Computed values

formula  space group  functional  remark  result  experimental value
Ra(OH)Cl  Pnma  r2SCAN  -  energy spacing of the two uppermost valence bands 0.00 eV  -
LiSr2NH2  Pnma  r2SCAN  -  modulus of elasticity in shear 21.8 GPa; elastic modulus (E) 54.2 GPa; ν 0.24; density 3.27 g cm⁻³; K 31.4 GPa; universal anisotropy index A^U 2.5  -
K2Co3(SO4)3(OH)2·2H2O  Cmc21  r2SCAN+U  -  onset of opposite-spin states below the top of the valence band 0.02 eV; spin splitting between the conduction band edges 0.09 eV  -
MnCo4Zn2  Cmmm  r2SCAN  -  formation energy per atom -0.01 eV atom⁻¹  -
C31H24N9O  P1  r2SCAN+rVV10 shifted to the HSE06 gap  -  direct absorption onset at α = 10 μm⁻¹ 1.42 eV; ideal solar conversion efficiency of a 0.5 micron thick PV cell without phonon-assisted absorption 9.9 %  -
ZrNb2Fe9  R-3m  r2SCAN  -  Nb quadrupolar coupling constant CQ (absolute value) 15.7 MHz; frequency of the uppermost Nb NQR line 2.62 MHz  -
PdRuCl6  C2/m  r2SCAN+rVV10  -  total magnetic moment per atom 0.00 μB/atom  -
BiMn(BO3)2  P-1  r2SCAN+U  -  Bi 6s PDOS per atom integrated over occupied states 1.9; occupied Bi 6s band center relative to the valence band maximum -8.92 eV; Bi 6p PDOS per atom integrated over occupied states 1.2; occupied Bi 6p band center relative to the valence band maximum -4.98 eV; Mn 3d PDOS per atom integrated over occupied states 4.9; occupied Mn 3d band center relative to the valence band maximum -3.99 eV  -
TlCrO4  Pnma  r2SCAN  -  a-axis hole effective mass 2.6 mₑ; c-axis hole effective mass 4.8 mₑ; hole effective mass along b 15 mₑ  -
BaAu3Ga  P4/nmm  r2SCAN  -  ωp 3.57 eV; Fermi velocity vF (rms) 7.09 ×10⁵ m/s; product of resistivity and mean free path 31.0 ×10⁻¹⁶ Ω m²; minimum plasma energy ħω_p 2.96 eV; maximum plasma frequency 4.55 eV; ρλ along the most favorable axis 21.9 ×10⁻¹⁶ Ω m²  -
CsLiS  P4/nmm  r2SCAN+rVV10  -  ΔE_hull 0.0 meV/atom; crystal binding energy relative to isolated atoms 3.24 eV atom⁻¹; density 3.75 g cm⁻³  -
C8H18N2O12Se2V2  P-1  r2SCAN+U+rVV10  -  principal component of the electric field gradient at the nitrogen site -3.31 ×10²¹ V/m²; (Vxx − Vyy)/Vzz at the N site 0.17; N quadrupolar coupling constant CQ (absolute value) 1.63 MHz; frequency of the uppermost N NQR line 1.29 MHz; principal component of the electric field gradient at the vanadium site 3.38 ×10²¹ V/m²; (Vxx − Vyy)/Vzz at the V site 0.24  -
Rb2AuBi  Cmcm  r2SCAN+rVV10  -  dNN(Au–Bi) 2.74 Å; dNN(Rb–Au) 3.57 Å  -
MoTe3SeBr  P-1  r2SCAN+rVV10  -  principal component of the electric field gradient at the molybdenum site 1.18 ×10²¹ V/m²; (Vxx − Vyy)/Vzz at the Mo site 0.77; Mo quadrupolar coupling constant CQ (absolute value) 0.626 MHz; frequency of the uppermost Mo NQR line 0.172 MHz; principal component of the electric field gradient at the selenium site 11.7 ×10²¹ V/m²; (Vxx − Vyy)/Vzz at the Se site 0.26  -
Y4PtAg3  P4/mmm  r2SCAN  metallic, and in good metals electrons carry most of the heat  electronic part of the thermal conductivity at 300 K derived from the electrical resistivity via the W–F law 33 W/(m K); bulk/shear modulus ratio 2.66; longitudinal sound velocity 3.95 km s⁻¹; transverse sound velocity 1.98 km s⁻¹; average sound speed v_avg 2.22 km s⁻¹; Debye temperature θD 232 K; κ_min 0.54 W/(m K)  -
Gd3NbO7  C2221  HSE06  -  calculated electronic band gap 4.34 eV  -
Y8Te4SeS3  R-3m  r2SCAN+rVV10  -  DOS at EF 0.31 per eV per atom  -
Sc2Pd5Sn  Pbam  r2SCAN  -  unscreened intraband plasma energy 3.01 eV; lowest principal unscreened plasma frequency 2.70 eV; ħω of the lowest plasmon 10.92 eV; total solar absorptance of an opaque surface 45 %; daylight transmittance of a 10 nm film 21 %; hyperbolic bandwidth 0.00 eV  -
La3CuO6  P2/m  r2SCAN  -  hole effective mass along b 1.6 mₑ; hole effective mass at 29° from the a axis 2.5 mₑ; effective hole mass along a direction tilted 29° from the normal to the a–b plane 5.8 mₑ  -
rock-salt ZnO  Fm-3m  HSE06  -  calculated electronic band gap 2.74 eV  ZnO (hexagonal): band gap 3.2 eV (300 K, direct)
Sc2Pd6B  P4/mmm  r2SCAN  -  dNN(Pd–B) 2.05 Å; nearest-neighbour Pd–Pd distance 2.79 Å; dNN(Sc–Pd) 2.79 Å  -
Sr2YAgSe4  P2/m  r2SCAN+rVV10  -  Ag 4d PDOS per atom integrated over occupied states 9.9; occupied Ag 4d band center relative to the valence band maximum -2.91 eV; Y 4d PDOS per atom integrated over occupied states 1.7; Se 4p PDOS per atom integrated over occupied states 5.1; occupied Se 4p band center relative to the valence band maximum -2.43 eV  -
SrCa2Ag2Sn2  R-3m  r2SCAN  metallic, and in good metals electrons carry most of the heat  bulk/shear modulus ratio 1.50; longitudinal sound velocity 3.83 km s⁻¹; transverse sound velocity 2.28 km s⁻¹; average sound speed v_avg 2.52 km s⁻¹; Debye temperature θD 245 K; κ_min 0.50 W/(m K)  -
SbSe2  R-3m  HSE06  -  calculated electronic band gap 0.00 eV  -